Zr2Ti4MoN7 (C2/m), (100) surface plane, t_film = 9.6 Å
functional: r²SCAN
WF: 2.91 eV

YSeO3F (P21/c), gallium dopant on a selenium site (Ga_Se), site fraction 1/4
functional: HSE06
substitutional energy: 0.85 eV

CaPd4Sn2 (I4/mcm), (101) surface plane, t_film = 14.5 Å
functional: HSE06
WF: 4.06 eV

Ga6PAs2Sb3 (Cm), neutral Sb vacancy (site 2 of 3), 36-atom cell, from the pure elements
functional: r²SCAN
remark: doubtful
formation energy E_f: 2.82 eV

ZrMoGe (Pnma), (010) surface plane, t_film = 5.3 Å
functional: r2SCAN+SOC
average DOS within approximately ±0.2 eV of the Fermi level: 0.890 states/eV per atom

Fe2PtNi (I-4m2)
functional: PBEsol
formation energy from the elements: -0.10 eV atom⁻¹

Sc3RuCoAlGa3 (P-6)
functional: optPBE-vdW
average DOS within approximately ±0.4 eV of the Fermi level: 0.601 states/eV per atom
E_mix (ref. Sc3RuCoGa4 and Sc3RuCoAl4, both P-6): 29.76 meV per atom

Sc3PdAg3O8 (C2/m), Cd substituting for Ag (site 2 of 2), 1 in 6
functional: vdW-DF2
total spin moment ms of the cell: 0.941 μB
largest single-site spin moment (m_max): 0.250 μB

Ti2ZnAl (P4/mmm)
functional: OFR2
average DOS within approximately ±0.4 eV of the Fermi level: 0.921 states/eV per atom

BaScIrO6 (P312), neutral iridium self-interstitial (Ir_i), 27-atom supercell, elemental reference states
functional: HSE06
remark: doubtful: it includes the strain energy of another functional's geometry
formation energy E_f: -3.72 eV

GeSi4 (I41/amd), (001) surface, 20.5 Å film, hydrogen-capped
functional: HSE06
computed minimum direct energy gap: 1.336 eV

Mn2B (I4/mcm), oxygen dopant on a boron site (O_B), with 12.5% oxygen
functional: PBEsol+DMFT
maximum long-time d-shell magnetic moment in the paramagnetic phase: 0.581 μB
maximum equal-time d-shell moment: 2.121 μB

Ta9As2Te16 (P1), far pair
functional: rVV10
average DOS within approximately ±0.4 eV of the Fermi level: 0.459 states/eV per atom

InAlP2 (Cm), neutral antisite phosphorus on the indium sublattice (P_In) (site 1 of 3), supercell size: 36 atoms
functional: GW (G0W0@r2SCAN)
computed energy of the lowest unoccupied state relative to the highest occupied state: 1.049 eV

Hf2Ti3N4 (P-3m1), manganese dopant on a titanium site (Mn_Ti) (3-fold site), site fraction 1/12
functional: PBEsol
substitutional energy: 1.73 eV

N2S3Cl2 (P21), sheet, 1 layer
functional: LDA
electron effective mass: 0.90 m_e

TaRh (Pmma), (100) surface plane, t_film = 6.8 Å
functional: HSE06
remark: doubtful: it includes the strain energy of another functional's geometry
surface energy per unit area: 2.62 J/m^2

Hf3ZrS7Se (P3m1), antimony dopant on a hafnium site (Sb_Hf) (site 2 of 3), site fraction 1/12
functional: HSE06+D3(BJ)
remark: doubtful: it includes the strain energy of another functional's geometry
substitutional energy: 4.86 eV

Tl4ZrS4 (C2/m), calcium dopant on a thallium site (Ca_Tl) (4-fold site), site fraction 1/12
functional: r2SCAN+rVV10
remark: doubtful
total spin moment ms of the cell: 0.365 μB
largest single-site spin moment (m_max): 0.073 μB

Ni2AuSn4 (R-3m), (11-20) surface plane, t_film = 8.4 Å
functional: BEEF-vdW
WF: 4.67 eV

SrCuCo2F8 (Cmmm)
functional: MACE-MPA-0 (machine-learned potential)
minimum optical phonon frequency ω_min at the Γ point (imaginary modes negative): 53.29 1/cm

NaLiSeO4 (I-4), (100) surface, 13.2 Å film
functional: HSE06
computed minimum direct energy gap: 5.844 eV

Ca2GeP2 (Cmc21), neutral germanium vacancy (V_Ge), 30-atom supercell, elemental reference states
functional: SevenNet-l3i5 (machine-learned potential)
formation energy E_f: 0.49 eV

TiGa (P-1), neutral H interstitial, 32-atom cell, Ti-rich
functional: MACE-MPA-0 (machine-learned potential)
formation energy E_f: -0.50 eV

SrCaNF (R3m), bromine dopant on a fluorine site (Br_F), site fraction 1/13
functional: HISS
computed width of the largest electronic gap close to EF: 3.290 eV
computed energy of the lowest unoccupied state relative to the highest occupied state: 3.290 eV

CsScS2 (P63/mmc), (11-20) surface plane, t_film = 7.7 Å
functional: HSE06
computed bandgap energy: 3.23 eV

Ba2Pt (R-3m), (11-20) surface, 6.8 Å film
functional: r²SCAN
WF: 2.28 eV

Na2Cu2ZrS4 (C2/m), (010) surface, 7.4 Å film
functional: HSE12s
computed minimum direct energy gap: 2.407 eV

TiGeO4 (P21212), antimony dopant on a germanium site (Sb_Ge), site fraction 1/8
functional: PET-OMat-S (machine-learned potential)
substitutional energy: 0.58 eV

CsRbPdSe2 (Imm2), (010) surface plane, t_film = 7.6 Å
functional: HSE06
computed bandgap energy: 2.07 eV

tetragonal CsSrCl3, (100) surface plane, t_film = 7.8 Å
functional: HSE06
average nearest-neighbor distance: 2.926 angstrom
slab thickness between the outermost nuclei: 6.857 angstrom
minimum nearest-neighbour distance: 2.739 angstrom

CoSe2 (Fd-3m), (001) surface plane, t_film = 4.8 Å
functional: HSE06
remark: doubtful: it includes the strain energy of another functional's geometry
surface energy per unit area: 0.73 J/m^2